DFT results

MgAl2O4 spinel in Fd-3m, Zr on Al's site by HSE06 hybrid DFT (remark: this method missed its lab check on levels) => luminescence band width at 300 K for capture of a hole by the defect with charge 0 0.77 eV
amorphous Ga-Zn oxide (Ga:Zn = 2:1), O vacancy (charge +1; the missing O was bonded to 2 Ga and 1 Zn; nearest metals Ga at 1.7 Å, Zn at 2.3 Å, Ga at 3.1 Å, Ga at 3.3 Å and Ga at 3.4 Å) by LAK on r2SCAN geometries (remark: not checked against measurements; a learned potential made the glass; it may ionize in a larger cell; this form is never the stable one in HSE06) => overall ESR hyperfine broadening from In, Ga and H nuclei (standard deviation σ) 118.4 mT, rms EPR linewidth ΔB$_{rms}$ (whole pattern, In, Ga and H hyperfine structure, top-contributing nucleus left out) 4.0 mT, spin participation ratio (as a fraction of a cell of about 170 atoms) 0.029
pristine rutile TiO$_2$(110), Zn atom (in C2H5Zn; bonded to C, and to 2 O of the surface) of the adsorbed product of the step ZnEt2 → ZnEt* + Et*, θ = 0.87 nm⁻² by r2SCAN ΔSCF on r2SCAN+rVV10 geometries (remark: not checked against measurements; the product may have lower forms) => Zn 2p3/2 BE shift referenced to Zn bonded to 2 C in the free diethylzinc molecule -0.70 eV, initial-state part of the Zn 2p3/2 shift (relative to Zn bonded to 2 C in gaseous ZnEt2) 0.59 eV, final-state (screening) part of the Zn 2p3/2 shift (relative to Zn bonded to 2 C in gaseous ZnEt2) -1.29 eV
4H-SiC in P63mc, Sc on Si's site next to a vacancy of C, 4H polytype, charge -1, on the C site with 4 Si at 1.88 to 1.90 Å and the Si site with 4 C at 1.88 to 1.89 Å, atom: Sc with 4 C at 2.15 to 2.90 Å and 1 Si at 2.70 Å, part of the defect by HSE06 ΔSCF on r2SCAN geometries (remark: such values missed their lab check, which had only other elements; the ground state's spin is unsure) => Sc 2p core-level shift with respect to Sc_Si in the -1 charge state 0.00 eV
beta-Si3N4 in P63/m, C on Si's site next to Ti on Si's site, charge +1, spin 1/2, about C1 symmetry, nucleus: Si with 4 N at 1.72 to 1.73 Å, 1.72 Å from the atom with the most spin, the lower in isotropic coupling's size of 2 such by HSE06 hybrid DFT (remark: the isotropic part lacks core polarization) => smallest-magnitude principal value of the ²⁹Si hyperfine tensor 29.2 MHz, middle principal silicon-29 HFC value by magnitude 30.4 MHz, largest-magnitude principal value of the ²⁹Si hyperfine tensor 31.9 MHz
amorphous multicomponent oxide with In, Ga and Zn cations in a mole ratio of 1:1:2, O atom (neighbours Zn at 1.97 Å (which has 4 O), Zn at 1.97 Å (4 O), Ga at 2.00 Å (5 O), Zn at 2.08 Å (4 O); 2.56 Å from the defect) at an O vacancy (charge +2; the missing O was bonded to 4 Zn; nearest metals Zn at 1.9 Å, Zn at 2.2 Å, Zn at 2.4 Å, Zn at 2.7 Å and Zn at 2.9 Å) by r2SCAN with a full core hole (remark: such values missed their lab check; a learned potential made the glass) => O K-edge onset energy relative to that of the same atom in the defect-free cell -0.17 eV, centre-of-gravity shift of the O K-edge absorption spectrum with respect to the same atom in the defect-free cell -0.07 eV
the gas-phase abstraction SiH(N(CH3)2)3 + Cl → SiH(N(CH2)(CH3))(N(CH3)2)2 + HCl by ωB97X-D3(BJ) => reaction entropy ΔS$_r$ (298 K, 1 bar) 34.6 J/(mol K), ΔZPE_rxn -17.6 kJ mol⁻¹
N$_2$H$_4$(ads) on Rh(211) at a preadsorbed hfac coverage of 1.7 nm⁻², 1.78 nm² cell, hfac: hexafluoroacetylacetonate by r2SCAN+rVV10//rev-vdW-DF2 (remark: the same calculation in rev-vdW-DF2 missed its lab check on clean surfaces; the layer rearranges into a higher form than its reference, and a lower one may exist; the layer has a lower arrangement that the search missed; the search may have missed a lower arrangement of the layer; the slab's lower magnetic state isn't used; the clean surface's cell may differ in width) => change in E$_{ads}$ with respect to the pristine surface (positive = less strongly bound) -0.67 eV